GFN1-xTB (tight binding) run on 3R-niobium disulphide (space group R3m) (remark: doubtful: it relaxed to a cell whose proportions differ from the given one's by over 8%) finished: V/N = 15.9 Å^3/atom
PBEsol run on W2MoC2Si (space group Cm) finished: bulk elastic modulus = 300 GPa
vdW-DF2 run on ordered Ge₀.₅Si₀.₅O₂ (space group Cmmm), (010) in-plane biaxial strain of +0.8% finished: V/N = 9.4 Å^3/atom
r2SCAN run on smithsonite (zinc carbonate) (space group R3̄c), (112̄0) in-plane biaxial strain of -3% finished: relative change in the (112̄0) interplanar spacing = 2.466 %